Within r²SCAN, a Zn atom (bonded to 4 O at 1.90 to 2.05 Å) in a-InGaZnO₄ at a low density of 5.53 g/cm³ (melt-quench model no. 4, without defects) (remark: such values missed their lab check; a learned potential made the glass) is found to have a ⁶⁷Zn quadrupole coupling constant (C_Q) of 23.1 MHz and an electric-field-gradient (EFG) asymmetry η of 0.58.